Simulation summary

The band of the O-C stretch of CH3 bonded to O (the lower in wavenumber of 2 such; one mode per cell) at the reacting site after the step Hf-O-H* + Ti(OMe)4 → Hf-O-Ti(OMe)3* + MeOH (earlier: HfCl4 binds at O-H and loses Cl as HCl, then H2O replaces the grafted group's Cl with OH, releasing HCl (three times)) on hydroxylated α-cristobalite SiO$_2$(101) (single silanols, 4.9 OH/nm²) (A$_{cell}$ = 1.6 nm²) was studied in rev-vdW-DF2 (remark: not checked against measurements; the product may have lower forms), where its infrared intensity (per cell, field normal to the surface) equals 2.4 km/mol.
Within r²SCAN+rVV10, a surface O atom (bonded to H and 3 Hf; donating an H bond to Cl; 1.1 Å below the adsorbate-free surface's top heavy atom) beside reacted SiMe2Cl2 (split into C2H6ClSi (on Hf and O) and Cl (on Hf)) on surface-hydroxylated m-HfO$_2$($\bar{1}$11) (2.3 OH_t and 2.3 OH_br per nm²) (coverage 0.76 × 10¹⁴ cm⁻²) (remark: other products may be lower) is found to have a bond length O-H of 0.98 Å, a shortest bond length O-Hf of 2.20 Å, a longest bond length O-Hf of 2.43 Å and a hydrogen-bond length from H to its acceptor (donated to Cl) of 2.27 Å.
Within hybrid DFT (HSE06), Tc on Zn's site in wurtzite ZnO (P63mc) (net spin 2 μB at charge +3 and 1 μB at charge +2) (remark: the spin is unsure) is found to have a mass-weighted displacement ΔQ between the charge states (+3/+2) of 2.07 amu^½ Å and a largest displacement of an atom between the charge states (+3/+2) of 0.09 Å.
Si–Sn bond oxidation in SiH$_3$-SnH$_3$ (SiGeSn cluster model) by aqueous H$_2$O$_2$ (alternative to the lowest reaction path found, via single-step oxidation, 3 extra explicit waters, c(etchant) = 1 mol/L) was studied in ωB97M-V/SMD//B3LYP-D4 (remark: this method missed its lab check), where its Gibbs energy barrier at 25 °C (largest rise from the reactants or any minimum reached first) equals 121.3 kJ/mol.
C on Al's site next to Y on Al's site in α-Al2O3 (R-3c) (charge +2, C1 symmetry) was studied in DFT (r2SCAN), where its mean distance from C to 3 O neighbours (for the defect's C) equals 1.294 Å and its net spin moment equals 1 μB.
Within r²SCAN+rVV10//rev-vdW-DF2, *CH$_3$CH$_2$OH → *CH$_3$CH$_2$O + *H on (CH$_3$)$_3$CN*-precovered Mo(110), 2.9 (CH$_3$)$_3$CN* nm⁻² (lateral cell area: 1.75 nm²) (remark: the same calculation in rev-vdW-DF2 missed its lab check on clean surfaces' barriers; the clean surface's cell may differ in width) is found to have an energy of the transition state less that on the clean surface, both relative to the gas of 0.47 eV.
Within LDA on r²SCAN+rVV10 geometries, a T-phase (P42/nmc) ZrO$_2$ (101) film with 6 layers of metal ions and vacuum on both sides (indexed on a 3.6 × 3.6 × 5.2 Å cell, with 2 H2O taken up on each face, doped with 2 N for O and 1 O vacancy per 45 Å² cell, dopants in the middle layers) (remark: not checked against measurements) is found to have a solution energy (taking up NH3 and giving off H2O) of 2.981 eV per N.
The recoil ejection of Ga from the surface of clean GaN(10$\bar{1}$0) surface (θ = 25° from the outward normal, φ random over open azimuths, Ga with 3 Ga-N surface bonds sitting 0.26 Å beneath the highest atom, E$_R$ = 10.73 eV, 0.99 nm² cell, T = 0 K, one trajectory) was studied in r²SCAN molecular dynamics, where its magnetic moment within the Ga's atomic spheres (at 11.44 fs) equals 0.00 μB, its magnetic moment within the Ga's atomic spheres (at 22.7 fs) equals 0.32 μB, its magnetic moment within the Ga's atomic spheres (at 35.57 fs) equals 0.00 μB, its magnetic moment within the Ga's atomic spheres (at 49.97 fs) equals 0.01 μB, its magnetic moment within the Ga's atomic spheres (at 66.08 fs) equals 0.01 μB and its magnetic moment within the Ga's atomic spheres (at 85.73 fs) equals 0.01 μB.